Within r2SCAN, W10Ge10Si9 (P-4) is found to have an E<sub>f</sub> of -0.1 eV/atom. Within r2SCAN, SiAs (P63/mmc) is found to have a G-modulus of 21 GPa and a tensile modulus of 50 GPa. Within DD-r²SCANH with spin-orbit coupling, CdZnSeS (Pca21) is found to have a bandgap difference (lowest direct − fundamental, DD-r2SCANH) of 0.00 eV. Within r2SCAN, the (0001) face of N3 Ta1 Ti1 (No. 148) is found to have an ionization potential (IP) of 7.3 eV. Within an optimally tuned hybrid with spin-orbit coupling, As1 O5 Ta1 (No. 29) is found to have a calculated VBM–CBM gap of 6.5 eV. Ge1 Li6 Te1 (No. 141) was studied in r²SCAN+rVV10, where its bulk elastic modulus equals 32 GPa. Within r2SCAN, the (001) face of Al9 Cu2 Y3 (No. 71) is found to have a surface energy γ of 1.4 J/m^2. A neutral O vacancy in Zn3Mn2Ta6O20 (P1) was studied in r²SCAN+U, where its vacancy-induced change in total magnetic moment equals 0.02 μ_B. La<sub>2</sub>Zr<sub>2</sub>O<sub>7</sub> (lanthanum zirconate) (No. 227) was studied in HSE06, where its calculated lowest direct bandgap equals 5.65 eV, its calculated E<sub>g</sub>^SOC equals 5.62 eV, its mass per unit volume equals 6.06 g/cc and its ΔE vs. competing phases equals -54 meV atom⁻¹. In experiments on it, the density is 5940 kg/m³, or 5.94 g/cm³. Within r2SCAN, the (010) face of α-yttrium pyrosilicate is found to have a surface energy γ of 1.0 J/m^2. Ni6 Pd7 W5 (No. 47) was studied in r2SCAN, where its G-modulus equals 97 GPa and its tensile modulus equals 258 GPa. Co3 Ga4 Li1 (No. 229) was studied in r²SCAN+rVV10, where its mass per unit volume equals 8.12 g/cc, its ΔE vs. competing phases equals 62 meV atom⁻¹, its cohesive energy per atom equals 3.78 eV/atom and its electronic DOS g(E<sub>F</sub>) equals 0.35 per eV per atom. Within RPBE, the (11-2) face of Fe3 Ga2 (No. 12) (remark: on (11−2), O next to Ga, H to Fe) is found to have a RPBE energy of H<sub>2</sub>O fragments coadsorbed on neighboring sites of 0.41 eV. As1 Nd1 O1 Zn1 (No. 166) was studied in r2SCAN, where its volume equals 19 Å³/atom. Within HSE06, As1 Ga16 In8 N23 (No. 6) is found to have a calculated E<sub>g</sub>^SOC of 1.70 eV, a mass per unit volume of 6.50 g/cc and a ΔE vs. competing phases of 93 meV atom⁻¹. Within r²SCAN+rVV10, F3 K3 Nb1 O3 Tl1 (No. 99) is found to have a mass per unit volume of 4.62 g/cc, a ΔE vs. competing phases of 21 meV atom⁻¹ and a cohesive energy per atom of 4.79 eV/atom. Cs1 F2 O5 Ta1 W1 (No. 1) was studied in HSE06, where its calculated lowest direct bandgap equals 4.24 eV. Within HSE06, Cr1 Ga1 Mo1 O9 V3 (No. 150) is found to have a calculated lowest direct bandgap of 2.12 eV and a mass per unit volume of 5.61 g/cc. Within r2SCAN, LuVO<sub>3</sub> perovskite is found to have a net spin moment of 0.4 μ_B/atom. Bi1 Th1 Zr1 (No. 129) was studied in r²SCAN+rVV10, where its volume equals 28 Å³/atom. The (130) surface of Ba2SrO3 (Immm) was studied in r2SCAN, where its ionization potential (IP) equals 3.2 eV. Within r2SCAN, Hf1 La1 O6 Sb1 (No. 149) is found to have a G-modulus of 57 GPa and a tensile modulus of 151 GPa. BeSiN2 (P41212) was studied in HSE06, where its calculated VBM–CBM gap equals 6.4 eV. Within r2SCAN, Co1 Hf10 Sb5 (No. 97) is found to have a mass per unit volume of 12.24 g/cc, a ΔE vs. competing phases of 11 meV atom⁻¹, a cohesive energy per atom of 5.60 eV/atom and an electronic DOS g(E<sub>F</sub>) of 0.44 per eV per atom.